[rVV10] berndtite (S2Sn) [P-3m1, No. 164], ultrathin sheet, 1L nanosheet: formation energy = -0.41 eV per atom
[PBEsol] P2Ta [I4/mmm, No. 139], neutral B(i) defect, 27-atom simulation cell, P-rich chemical potentials (remark: doubtful: it includes the strain energy of another functional's geometry): formation energy = 2.60 eV
[PET-MAD-S 1.6 (machine-learned potential)] ordered Ta0.75Nb0.25SiC2 [P3m1, No. 156], neutral V(C) defect (site 1 of 8), 48-atom supercell, referenced to the pure elements: formation energy = 1.26 eV
[r²SCAN] wurtzite AlAs: computed widest gap near the Fermi level = 2.117 eV, computed gap between filled and empty levels = 2.117 eV [experimental value: AlAs (F-43m): band gap = 2.2 eV (298 K)]
[r²SCAN] Na3S4Ta [P-43m, No. 215]: lattice constant a = 6.880 Å
[LDA] 8H-SZn, Sb(S) defect (site 4 of 4), 4.17% Sb doping (remark: doubtful: the moment doesn't fit the electron count, so bands are partly filled on this k-mesh): computed widest gap near the Fermi level = 1.099 eV, computed gap between filled and empty levels = 0.000 eV [experimental value: undoped SZn (8H, P63mc): band gap = 3.83 eV]
[LDA] NZr, slab model of the (10-10) surface, ~8 Å thick, outermost N replaced by C: work function = 5.00 eV
[PBE] HfN3Zr2 [P-3m1, No. 164], (10-10) surface, thickness t = 11.2 Å: work function = 3.81 eV